Computed values

Si0.5Ge0.5(100)-(2 × 1) with singly H-capped dimer atoms and 4.9 × 10¹⁴ cm⁻² of H replaced by F, recoil ejection of F from the surface, momentum imparted along the outward normal to the topmost atom, F, held to the surface by 1 F-Si bond, 1.22 nm² surface cell at 0 K by r²SCAN molecular dynamics (remark: not checked against measurements) -> estimated residual outward kinetic energy of F3Si after escape, for a recoil energy of 5.379 eV 0.16 eV, estimated residual outward kinetic energy of F3Si after escape, for a recoil energy of 6.317 eV 0.47 eV, estimated residual outward kinetic energy of F3Si after escape, for a recoil energy of 7.826 eV 0.82 eV, estimated residual outward kinetic energy of F3Si after escape, for a recoil energy of 8.71 eV 0.99 eV, estimated outward kinetic energy of the ejected F atom after a recoil of 9.694 eV 0.47 eV
amorphous phase of In-Ga-Zn-O with 4:1:1 cation stoichiometry, O atom (bonded to 4 In; 2.74 Å from the defect) at an O vacancy with one H 4.1 Å away (charge -1; as H on metal; the missing O was bonded to 3 In and 1 Ga; the metals nearest to the vacant site are In at 1.6 Å, In at 1.7 Å, In at 2.5 Å, In at 3.3 Å and In at 3.4 Å) by DFT (r2SCAN) (remark: such values missed their lab check; a learned potential made the glass; it may ionize in a larger cell; metals trap two of the electrons, and in HSE06 such forms are almost never as stable as charge +1) -> ¹⁷O C_Q -2.94 MHz, EFG tensor asymmetry 0.68